Simulation summary

MS0 gives Nb substituting for Hf (6-fold site) in Hf3Si2 in P4/mbm (8.33% Nb) a DOS near E_F (about ±0.4 eV) of 0.604 states/eV per atom.
optB88-vdW gives Sb substituting for Bi in Pt5InBi in P4/mmm (1 in 4) a DOS near E_F (about ±0.4 eV) of 0.364 states/eV per atom.
MS-PBEl predicts that IrInO4 in P21/c has a DOS near E_F (about ±0.4 eV) of 0.505 states/eV per atom.
DFT-LDA predicts that a neutral Te-on-Sc antisite (next to 3 As and 3 Te) in Sc3As2Te in P63/mmc (48-atom cell) has a DOS near E_F (about ±0.4 eV) of 0.346 states/eV per atom.
AM05 predicts that a lead substitutional on aluminum (Pb_Al) (site 2 of 4) in orthorhombic Al₄Pt₂WTi in Pmm2 (substituted fraction x = 1/16) has a DOS near E_F (about ±0.4 eV) of 0.576 states/eV per atom.
DFT (r2SCAN) gives a silicon substitutional on gallium (Si_Ga) (site 1 of 3) in monoclinic Ga₅Ca₃ in P2₁/m (substituted fraction x = 1/20) a DOS near E_F (about ±0.4 eV) of 0.265 states/eV per atom.
r²SCAN+rVV10 predicts that a neutral missing nickel atom (v_Ni) (next to 4 Ga, 6 Ni and 2 Pt) in tetragonal Ga₂Ni₅Pt in I4/mmm (32-atom simulation cell) has a DOS near E_F (about ±0.4 eV) of 0.699 states/eV per atom, a spin polarisation of the electronic states near the Fermi level of -49.76 %, a net μ_spin per cell of 7.396 μB and a largest single-site spin moment (m_max) of 0.550 μB.
optB88-vdW gives Pb substituting for In (12-fold site) in BaPt4In6 in P-6m2 (1 in 18) a DOS near E_F (about ±0.4 eV) of 0.366 states/eV per atom.
r²SCAN+rVV10+SOC gives Lu substituting for Sc (next to 1 Fe, 6 Sc and 7 Zn) in Sc6FeZn5 in C2/m (1 in 12) a DOS near E_F (about ±0.4 eV) of 0.604 states/eV per atom.
r²SCAN+SOC gives HfZr3Sb2P2 in P3m1 a DOS near E_F (about ±0.4 eV) of 0.284 states/eV per atom.
DFT (PBEsol) predicts that PtPdGe4 in R-3m has a DOS near E_F (about ±0.4 eV) of 0.412 states/eV per atom.
hybrid DFT (HSE06) gives neutral hydrogen at an interstitial site (Hᵢ) in tetragonal Al₄PtIr₃ in P4/mmm (32-atom simulation cell) a DOS near E_F (about ±0.4 eV) of 0.135 states/eV per atom.
DFT-LDA gives Mg substituting for Cu in Cu2HgGeS2Te2 in Fmm2 (1 in 8) a DOS near E_F (about ±0.4 eV) of 0.156 states/eV per atom.
DFT (PBEsol) gives a silver substitutional on rhodium (Ag_Rh) in rhombohedral Rh₃Ca₂As in R3̄m (substituted fraction x = 1/12) a DOS near E_F (about ±0.4 eV) of 0.509 states/eV per atom.
DFT-LDA gives a cobalt substitutional on copper (Co_Cu) (next to 2 Al, 6 Cu, 2 Nb and 2 Ta) in tetragonal Al₃Cu₃NbTa in P4mm (substituted fraction x = 1/12) a DOS near E_F (about ±0.4 eV) of 0.593 states/eV per atom.
r²SCAN+D3(BJ) predicts that orthorhombic Sn₂In₃Ca₃ in Cmcm has a DOS near E_F (about ±0.4 eV) of 0.469 states/eV per atom.
rev-vdW-DF2 predicts that Ta substituting for Nb in HfNbCS in P-6m2 (1 in 8) has a DOS near E_F (about ±0.4 eV) of 0.341 states/eV per atom.
hybrid DFT (HSE06) predicts that orthorhombic Ga₄Cu₃PdY₂ in C222 has a DOS near E_F (about ±0.4 eV) of 0.410 states/eV per atom.
r²SCAN+rVV10 gives Se substituting for Mo in MoAs2 in C2/m (1 in 12) a DOS near E_F (about ±0.4 eV) of 0.378 states/eV per atom.
HSE12 gives monoclinic In₂Ba₄O in P2₁/m a DOS near E_F (about ±0.4 eV) of 0.528 states/eV per atom.
HISS gives a phosphorus substitutional on arsenic (P_As) in tetragonal ZrYAs in P4/nmm (substituted fraction x = 1/8) a DOS near E_F (about ±0.4 eV) of 0.580 states/eV per atom.
hybrid DFT (HSE06) gives a neutral Sc vacancy (site 3 of 3) in YSc3Cu4 in P4/mmm (32-atom cell) a DOS near E_F (about ±0.4 eV) of 0.626 states/eV per atom.
hybrid DFT (HSE06) gives tetragonal Ir₂Mg₂Si in P4/mbm a DOS near E_F (about ±0.4 eV) of 0.306 states/eV per atom.
N12 gives a gallium substitutional on cobalt (Ga_Co) (next to 12 Co) in cubic AlCo₇ in Fm3̄m (substituted fraction x = 1/28) a DOS near E_F (about ±0.4 eV) of 1.440 states/eV per atom, a spin polarisation of the electronic states near the Fermi level of -57.61 % and a largest single-site spin moment (m_max) of 1.486 μB.
SOGGA gives a nitrogen substitutional on carbon (N_C) in hexagonal AlV₃C₂ in P6₃/mmc (substituted fraction x = 1/16) a DOS near E_F (about ±0.4 eV) of 0.500 states/eV per atom.
DFT-LDA gives a bromine substitutional on boron (Br_B) (3-fold site) in orthorhombic Ti₃B₄ in Immm (Br doping level: 12.5%) a DOS near E_F (about ±0.4 eV) of 0.328 states/eV per atom.
DFT (PBEsol) gives ScNi4Au in F-43m a DOS near E_F (about ±0.4 eV) of 1.133 states/eV per atom.
BEEF-vdW gives an iridium substitutional on palladium (Ir_Pd) in B2 CuPd in Pm3̄m (substituted fraction x = 1/16) (remark: doubtful: the average over energy may be far from the value at the Fermi level itself, and can even change the other way) a DOS near E_F (about ±0.4 eV) of 1.069 states/eV per atom.
OFR2 predicts that a phosphorus substitutional on arsenic (P_As) in orthorhombic InBaAs in Pnma (P doping level: 25%) has a DOS near E_F (about ±0.4 eV) of 0.214 states/eV per atom.
OFR2 predicts that a hafnium substitutional on scandium (Hf_Sc) (14-fold site) in rhombohedral Ga₂InRuSc₄ in R3̄m (substituted fraction x = 1/16) has a DOS near E_F (about ±0.4 eV) of 0.467 states/eV per atom.
DFT (PBEsol) gives orthorhombic Ga₂InRh₂La₃ in Amm2 a DOS near E_F (about ±0.4 eV) of 0.789 states/eV per atom, a Voigt–Reuss–Hill shear modulus of 20.22 GPa, an E_Hill of 55.47 GPa, a largest normal-mode wavenumber at the simulation cell's Brillouin-zone center of 183.7 1/cm, a La₃Rh₂In₃–La₃Rh₂Ga₃ mixing energy (P6̄2m endmembers as reference) of -10.02 meV atom⁻¹ and an isotropic Poisson ratio (VRH) of 0.371.
DFT (r2SCAN) gives a neutral missing tantalum atom (v_Ta) in tetragonal PtRu₂Ta in P4/mmm (32-atom simulation cell) a DOS near E_F (about ±0.4 eV) of 0.863 states/eV per atom.